r²SCAN+SOC gives trigonal HfZrN (11-20) (P3m1) (d_slab = 8.1 Å) a mean density of states in a window of roughly ±0.2 eV centred on EF of 0.632 states/eV per atom.
hybrid DFT (HSE06) gives monoclinic Li2Ba2ZrS5 (C2/m) a volume per atom of 23 Å³ per atom.
DFT (LDA) gives rhombohedral Ca2HgI4 (R-3m) an elastic tensor component C13 of 9.58 GPa, an elastic tensor component C33 of 21.28 GPa, an elastic tensor component C44 of 7.58 GPa and a ν (Hill average) of 0.270.
DFT (r2SCAN) predicts that monoclinic Ag6P2TeS7 (Pm) has a volume per atom of 22 Å³ per atom.